Computed values

Compound  Case  Functional  Remark  Result
amorphous oxide of Ga and Zn in the atomic ratio 5:1  O atom (bonded to 3 Ga and 1 Zn at 1.83 to 2.13 Å), melt-quench model no. 6, without defects  HSE06 on r²SCAN geometries  such values missed their lab check; a learned potential made the glass  quadrupole coupling C_Q of ¹⁷O -2.36 MHz
In-Ga-Zn oxide (amorphous, 10:1:1 metal atomic ratio)  O atom (bonded to 3 In and 1 Ga; 2.95 Å from the defect) at an O vacancy holding one H (charge +1; as H on metal; the missing O was bonded to 3 In and 1 Ga; nearest metals Ga at 1.8 Å, In at 2.2 Å, In at 2.5 Å, In at 2.8 Å and In at 3.6 Å)  r2SCAN meta-GGA  such values missed their lab check; a learned potential made the glass; the structure isn't a minimum in HSE06  quadrupole coupling C_Q of ¹⁷O -2.73 MHz; field-gradient asymmetry η 0.11
In-Ga-Zn oxide (amorphous, 1:4:1 metal atomic ratio)  O atom (bonded to 1 In, 1 Ga and 1 Zn at 1.84 to 2.04 Å), melt-quench model no. 4, without defects  r2SCAN meta-GGA  such values missed their lab check; a learned potential made the glass  quadrupole coupling C_Q of ¹⁷O 5.69 MHz; field-gradient asymmetry η 0.26
amorphous In2O3  O atom (bonded to 4 In at 2.10 to 2.28 Å), defect-free, quenched sample 7  HSE06 on r²SCAN geometries  such values missed their lab check; a learned potential made the glass  quadrupole coupling C_Q of ¹⁷O -1.84 MHz
glassy Ga<sub>2</sub>O<sub>3</sub>  O atom (bonded to 3 Ga at 1.90 to 2.04 Å), melt-quench model no. 8, without defects  HSE06 on r²SCAN geometries  such values missed their lab check; a learned potential made the glass  quadrupole coupling C_Q of ¹⁷O -4.26 MHz
amorphous oxide of In and Ga in the atomic ratio 3:1  O atom (bonded to 4 In at 2.15 to 2.35 Å), melt-quench model no. 5, without defects  r2SCAN meta-GGA  such values missed their lab check; a learned potential made the glass  quadrupole coupling C_Q of ¹⁷O 1.94 MHz; field-gradient asymmetry η 0.54
amorphous In-Ga-Zn oxide (In:Ga:Zn = 5:1:3)  O atom (bonded to 2 In and 1 Ga; 2.71 Å from the defect) at an O vacancy holding one H (charge -1; as H on metal; the missing O was bonded to 3 In and 1 Zn; nearest metals In at 1.6 Å, In at 2.0 Å, Zn at 2.1 Å, In at 2.7 Å and In at 3.4 Å)  r2SCAN meta-GGA  such values missed their lab check; a learned potential made the glass; it may ionize in a larger cell; metals trap two of the electrons, and in HSE06 such forms are almost never as stable as charge +1  quadrupole coupling C_Q of ¹⁷O 5.24 MHz; field-gradient asymmetry η 0.23
amorphous Ga-Zn oxide (Ga:Zn = 1:2)  O atom (bonded to 1 Ga and 3 Zn at 1.84 to 2.13 Å), defect-free, quenched sample 6  r2SCAN meta-GGA  such values missed their lab check; a learned potential made the glass; the sign means little, as η is near 1  quadrupole coupling C_Q of ¹⁷O 2.19 MHz; field-gradient asymmetry η 0.90
In-Ga-Zn oxide (amorphous, 4:1:1 metal atomic ratio)  O atom (bonded to 3 In; 3.13 Å from the defect) at an O vacancy (charge +2; the missing O was bonded to 2 In and 1 Ga; nearest metals In at 2.3 Å, Ga at 2.6 Å, In at 2.8 Å, Zn at 3.0 Å and In at 3.8 Å)  LAK on r²SCAN geometries  such values missed their lab check; a learned potential made the glass  quadrupole coupling C_Q of ¹⁷O 3.87 MHz
amorphous oxide of In and Zn in the atomic ratio 2:1  O atom (bonded to 4 In; 3.71 Å from the defect) at an O vacancy holding two H (charge +2; as one H on metal and a hydroxyl; the missing O was bonded to 2 In and 2 Zn; nearest metals Zn at 2.2 Å, In at 2.2 Å, Zn at 2.3 Å, In at 2.6 Å and In at 2.9 Å)  LAK on r²SCAN geometries  such values missed their lab check; a learned potential made the glass; includes a lasting rearrangement of the glass  quadrupole coupling C_Q of ¹⁷O 2.04 MHz
amorphous oxide of Ga and Zn in the atomic ratio 2:1  O atom (bonded to 2 Ga at 1.78 to 1.81 Å), melt-quench model no. 4, without defects  r2SCAN meta-GGA  such values missed their lab check; a learned potential made the glass  quadrupole coupling C_Q of ¹⁷O -4.66 MHz; field-gradient asymmetry η 0.79
amorphous oxide of Ga and Zn in the atomic ratio 1:5  O atom (bonded to 1 Ga and 3 Zn; 3.78 Å from the defect) at interstitial H (charge +1; as a hydroxyl; nearest metals Zn at 2.4 Å, Zn at 2.6 Å, Zn at 3.1 Å, Ga at 3.1 Å and Zn at 3.1 Å)  r2SCAN meta-GGA  such values missed their lab check; a learned potential made the glass  quadrupole coupling C_Q of ¹⁷O -3.25 MHz; field-gradient asymmetry η 0.76
In-Ga-Zn oxide (amorphous, 2:1:2 metal atomic ratio)  O atom (bonded to 2 In and 1 Zn; 3.49 Å from the defect) at an O vacancy holding one H (charge -1; as H on metal; the missing O was bonded to 2 In and 1 Ga; nearest metals Ga at 1.6 Å, In at 1.6 Å, In at 2.8 Å, Ga at 3.2 Å and Zn at 3.5 Å)  r2SCAN meta-GGA  such values missed their lab check; a learned potential made the glass; it may ionize in a larger cell; metals trap two of the electrons, and in HSE06 such forms are almost never as stable as charge +1  quadrupole coupling C_Q of ¹⁷O -2.16 MHz; field-gradient asymmetry η 0.39
amorphous oxide of In and Zn in the atomic ratio 5:1  O atom (bonded to 3 In at 2.07 to 2.11 Å), melt-quench model no. 6, without defects  HSE06 on r²SCAN geometries  such values missed their lab check; a learned potential made the glass  quadrupole coupling C_Q of ¹⁷O 6.27 MHz
In-Ga-Zn oxide (amorphous, 2:1:1 metal atomic ratio)  O atom (neighbours In at 2.00 Å (which has 4 O), In at 2.08 Å (6 O), In at 2.14 Å (4 O); 3.24 Å from the defect) at an O vacancy holding one H (charge -1; as H on metal; the missing O was bonded to 3 In and 1 Zn; nearest metals Zn at 1.7 Å, In at 1.9 Å, In at 2.0 Å, In at 2.4 Å and Ga at 3.7 Å)  LAK on r²SCAN geometries  such values missed their lab check; a learned potential made the glass; it may ionize in a larger cell; metals trap two of the electrons, and in HSE06 such forms are almost never as stable as charge +1; the sign means little, as η is near 1  quadrupole coupling C_Q of ¹⁷O -5.17 MHz; field-gradient asymmetry η 0.89
amorphous oxide of In and Zn in the atomic ratio 1:2  O atom (bonded to 2 In and 2 Zn; 2.92 Å from the defect) at an O vacancy holding one H (charge +1; as H on metal; the missing O was bonded to 1 In and 3 Zn; nearest metals Zn at 1.7 Å, In at 1.9 Å, Zn at 2.2 Å, Zn at 2.7 Å and In at 3.3 Å)  r2SCAN meta-GGA  such values missed their lab check; a learned potential made the glass  quadrupole coupling C_Q of ¹⁷O 1.67 MHz; field-gradient asymmetry η 0.35
amorphous In-Zn oxide (In:Zn = 1:5)  O atom (bonded to 1 In and 3 Zn; 3.67 Å from the defect) at an O vacancy (charge +2; the missing O was bonded to 4 Zn; nearest metals Zn at 1.9 Å, Zn at 1.9 Å, Zn at 2.1 Å, Zn at 2.3 Å and Zn at 3.4 Å)  LAK on r²SCAN geometries  such values missed their lab check; a learned potential made the glass; includes a lasting rearrangement of the glass  quadrupole coupling C_Q of ¹⁷O -2.39 MHz
In-Ga-Zn oxide (amorphous, 1:3:2 metal atomic ratio)  O atom (bonded to 2 Ga and 1 Zn; to 2 Ga and 2 Zn without the defect; 2.90 Å from the defect) at an O vacancy (charge +2; the missing O was bonded to 2 Ga and 1 Zn; nearest metals Ga at 1.9 Å, Zn at 2.6 Å, Ga at 2.6 Å, Ga at 3.3 Å and Zn at 3.4 Å)  HSE06 on r²SCAN geometries  such values missed their lab check; a learned potential made the glass  quadrupole coupling C_Q of ¹⁷O 5.25 MHz
In-Ga-Zn oxide (amorphous, 1:2:1 metal atomic ratio)  O atom (bonded to 1 Ga and 3 Zn at 1.85 to 2.21 Å), melt-quench model no. 8, without defects  r2SCAN meta-GGA  such values missed their lab check; a learned potential made the glass  quadrupole coupling C_Q of ¹⁷O -2.88 MHz; field-gradient asymmetry η 0.46
amorphous oxide of In and Ga in the atomic ratio 2:1  O atom (bonded to 3 In; 3.89 Å from the defect) at interstitial H (charge -1; as H on metal; nearest metals In at 1.8 Å, In at 2.0 Å, In at 2.1 Å, Ga at 3.2 Å and In at 3.5 Å)  LAK on r²SCAN geometries  such values missed their lab check; a learned potential made the glass; usually not the lowest form at this charge  quadrupole coupling C_Q of ¹⁷O 4.72 MHz
amorphous oxide of Ga and Zn in the atomic ratio 1:1  O atom (bonded to 1 Ga and 2 Zn; 3.22 Å from the defect) at an O vacancy (charge +2; the missing O was bonded to 2 Ga and 1 Zn; nearest metals Zn at 1.5 Å, Ga at 2.1 Å, Ga at 2.9 Å, Zn at 3.1 Å and Ga at 3.3 Å)  r2SCAN meta-GGA  such values missed their lab check; a learned potential made the glass; includes a lasting rearrangement of the glass  quadrupole coupling C_Q of ¹⁷O 4.87 MHz; field-gradient asymmetry η 0.60
a-InGaZnO<sub>4</sub> obtained at a quenching rate of 3 K ps⁻¹  O atom (bonded to 1 In, 2 Ga and 1 Zn; 3.07 Å from the defect) at interstitial H (charge +1; as a hydroxyl; nearest metals Ga at 2.5 Å, In at 2.7 Å, Ga at 2.9 Å, In at 3.1 Å and Zn at 3.1 Å)  LAK on r²SCAN geometries  such values missed their lab check; a learned potential made the glass  quadrupole coupling C_Q of ¹⁷O -2.67 MHz
In-Ga-Zn oxide (amorphous, 1:1:4 metal atomic ratio)  O atom (bonded to 1 In and 3 Zn at 1.94 to 2.16 Å), melt-quench model no. 5, without defects  r2SCAN meta-GGA  such values missed their lab check; a learned potential made the glass  quadrupole coupling C_Q of ¹⁷O 1.42 MHz; field-gradient asymmetry η 0.84
In-Ga-Zn oxide (amorphous, 1:3:6 metal atomic ratio)  O atom (bonded to 1 Ga and 2 Zn; 3.49 Å from the defect) at an O vacancy holding two H (charge 0; as two H on metals; the missing O was bonded to 1 Ga and 3 Zn; nearest metals Ga at 1.6 Å, Zn at 2.1 Å, Zn at 2.2 Å, Zn at 2.7 Å and Zn at 3.4 Å)  LAK on r²SCAN geometries  such values missed their lab check; a learned potential made the glass; the sign means little, as η is near 1  quadrupole coupling C_Q of ¹⁷O -4.80 MHz
In-Ga-Zn oxide (amorphous, 2:1:3 metal atomic ratio)  O atom (bonded to 1 Ga and 3 Zn; 3.02 Å from the defect) at interstitial H (charge +1; as a hydroxyl; nearest metals Zn at 2.6 Å, Ga at 2.8 Å, In at 2.8 Å, In at 2.8 Å and Ga at 2.9 Å)  LAK on r²SCAN geometries  such values missed their lab check; a learned potential made the glass; includes a lasting rearrangement of the glass  quadrupole coupling C_Q of ¹⁷O -1.69 MHz
In-Ga-Zn oxide (amorphous, 3:1:1 metal atomic ratio)  O atom (bonded to 4 In at 2.15 to 2.26 Å), melt-quench model no. 7, without defects  r2SCAN meta-GGA  such values missed their lab check; a learned potential made the glass  quadrupole coupling C_Q of ¹⁷O -1.79 MHz; field-gradient asymmetry η 0.30
amorphous oxide of In and Ga in the atomic ratio 1:5  O atom (bonded to 3 Ga; 2.87 Å from the defect) at an O vacancy holding one H (charge -1; as H on metal; the missing O was bonded to 1 In and 2 Ga; nearest metals Ga at 1.8 Å, In at 2.1 Å, Ga at 2.1 Å, Ga at 3.4 Å and Ga at 3.6 Å)  HSE06 on r²SCAN geometries  such values missed their lab check; a learned potential made the glass; metals trap two of the electrons, and in HSE06 such forms are almost never as stable as charge +1  quadrupole coupling C_Q of ¹⁷O 5.72 MHz
amorphous oxide of In and Ga in the atomic ratio 1:2  O atom (bonded to 3 Ga; to 4 Ga without the defect; 1.68 Å from the defect) at an O vacancy (charge +2; the missing O was bonded to 3 Ga; nearest metals Ga at 1.9 Å, Ga at 2.2 Å, Ga at 2.6 Å, In at 2.8 Å and Ga at 3.1 Å)  r2SCAN meta-GGA  such values missed their lab check; a learned potential made the glass; includes a lasting rearrangement of the glass  quadrupole coupling C_Q of ¹⁷O 5.94 MHz; field-gradient asymmetry η 0.23
In-Ga-Zn oxide (amorphous, 2:3:1 metal atomic ratio)  O atom (bonded to 2 Ga and 1 Zn; 3.93 Å from the defect) at interstitial H (charge -1; as a hydroxyl; nearest metals Ga at 2.6 Å, Ga at 2.6 Å, Ga at 2.8 Å, Ga at 3.4 Å and Zn at 3.4 Å)  LAK on r²SCAN geometries  such values missed their lab check; a learned potential made the glass; it may ionize in a larger cell; metals trap two of the electrons, and in HSE06 such forms are almost never as stable as charge +1; the sign means little, as η is near 1  quadrupole coupling C_Q of ¹⁷O -4.02 MHz
amorphous oxide of In and Zn in the atomic ratio 1:1  O atom (bonded to 1 In and 3 Zn; 3.94 Å from the defect) at an O vacancy holding two H (charge +2; as one H on metal and a hydroxyl; the missing O was bonded to 2 In and 2 Zn; nearest metals Zn at 1.9 Å, In at 2.1 Å, Zn at 2.6 Å, In at 3.0 Å and In at 3.6 Å)  HSE06 on r²SCAN geometries  such values missed their lab check; a learned potential made the glass  quadrupole coupling C_Q of ¹⁷O -1.95 MHz
amorphous oxide of In and Zn in the atomic ratio 1:3  O atom (bonded to 1 In and 3 Zn at 2.02 to 2.36 Å), melt-quench model no. 7, without defects  HSE06 on r²SCAN geometries  such values missed their lab check; a learned potential made the glass; the sign means little, as η is near 1  quadrupole coupling C_Q of ¹⁷O -1.49 MHz
amorphous In-Ga oxide (In:Ga = 1:1)  O atom (bonded to 1 In and 2 Ga; 2.98 Å from the defect) at an O vacancy (charge 0; the missing O was bonded to 2 In and 1 Ga; nearest metals Ga at 1.6 Å, In at 2.0 Å, In at 2.3 Å, In at 3.6 Å and In at 3.7 Å)  LAK on r²SCAN geometries  such values missed their lab check; a learned potential made the glass  quadrupole coupling C_Q of ¹⁷O 5.80 MHz